C8Si4TaZr3 [P1] by SevenNet-l3i5 (machine-learned potential) → E_form -0.1 eV atom⁻¹